DFT results

According to r²SCAN, bcc W(100) capped with a thin melt-quenched WO3 layer (45 atoms/nm² layer, averaged over 2 samples, 161 Å² surface cell) (remark: a learned potential made the layer; the bare face reconstructs in this cell) has an average W–O bond length between deposited atoms and the substrate of 2.08 Å and an average W-W bond length between deposited atoms and substrate atoms of 2.91 Å.

At the r²SCAN level, the (100) facet of body-centred cubic W with 8.1 O atoms per 100 Å² placed on it at random and then annealed (mean value from 2 model surfaces, 161 Å² per periodic surface cell) (remark: the bare face reconstructs in this cell) shows an average W–O bond length between deposited atoms and the substrate of 1.99 Å.